Computed values

zinc-blende gallium(III) antimonide, (110) face, 13.0 Å slab by LDA → ionization potential (IP) 4.57 eV [measured: ionisation energy = 4.76 eV (single crystal, (110) face, photoelectric threshold)]
PbI2, Tl substituting for Pb in a sheet, 1 in 12 by HSE06 → ionization potential (IP) 6.33 eV
GeSiO4 (P-421m), (100) surface, 6.5 Å film by HSE06@PBE → ionization potential (IP) 9.85 eV
m-hafnium(IV) oxide, (001) face, 10.3 Å slab by HSEsol → ionization potential (IP) 8.26 eV
disilver oxide, (111)-oriented film, t ≈ 8 Å, outermost O atoms replaced with Se by SCAN → ionization potential (IP) 5.38 eV
zinc-blende gallium bismide, (110) face, 9.0 Å slab by PBEsol → ionization potential (IP) 4.05 eV
wurtzite gallium mononitride (P6_3mc), (10-10) face, 11.0 Å slab by HSE06@PBE → ionization potential (IP) 6.50 eV [measured: GaN (P63mc): ionisation energy = 7.5 eV (p-type; sum of electron affinity and band gap)]
Sn2S3Se (Cm), sheet, 2 layers by HSE06@PBE (remark: doubtful) → ionization potential (IP) 6.62 eV
LaCuOSe (P4/nmm), (100) surface, 8.0 Å film by r2SCAN → ionization potential (IP) 3.64 eV
tetragonal CdTeMoO6 (P-42_1m), free-standing 2D crystal, 2 monolayers by r2SCAN+D3(BJ) → ionization potential (IP) 8.30 eV
wurtzite zinc telluride, (11-20) face, 4.4 Å slab by HSE06@PBE → ionization potential (IP) 6.16 eV [measured: ZnTe (F-43m): ionisation energy = 5.79 eV]
tetragonal ordered Sc0.5Al0.5N (P4/mmm), (110) face, 4.3 Å slab by PBEsol → ionization potential (IP) 3.55 eV
Sb2S3 (R-3m), sheet, 1 layer by HSEsol → ionization potential (IP) 6.18 eV
trigonal Al3As2Sb (P3m1), (11-20) face, 10.3 Å slab by PBE → ionization potential (IP) 5.03 eV
monoclinic WMoS2Se2 (Cm), free-standing 2D crystal, 3 monolayers by HSE06@PBE (remark: doubtful) → ionization potential (IP) 5.11 eV
GST-124, free-standing 2D crystal by HSE06@PBE (remark: doubtful) → ionization potential (IP) 4.61 eV